| compound | space group | system | theory | E_vac − E_CBM [eV] |
|---|---|---|---|---|
| (010) Cd6SSe5 surface | Cmmm | slab thickness = 16.8 Å | r2SCAN meta-GGA | 5.11 |